Te replacing Si (TeSi) in orthorhombic O3 Si1 Zn1 [Ibam] (site fraction 1/8) was studied in rev-vdW-DF2 (remark: doubtful: it includes the strain energy of another functional's geometry), where its ΔE_sub equals 6.4 eV.
Within r2SCAN meta-GGA, the neutral C vacancy (VC) (site 3 of 4) in monoclinic C8 Si7 Sn1 [C2] (48-atom supercell) (remark: doubtful: the run may have ended in a false, metastable or unconverged electronic or spin state) is found to have a net spin magnetic moment per cell of 2 μB and a largest on-site spin moment of 0.150 μB.